Calculations on an O atom (bonded to 2 In and 2 Zn; 2.14 Å from the defect) at interstitial H (charge +1; as a hydroxyl; nearest metals Zn at 2.3 Å, In at 2.4 Å, In at 2.5 Å, Zn at 2.6 Å and In at 3.0 Å) in amorphous oxide with a metal composition of In:Ga:Zn = 5:1:6 with LAK on r²SCAN geometries (remark: such values missed their lab check; a learned potential made the glass) yield a ¹⁷O quadrupole coupling constant (C_Q) of 2.25 MHz.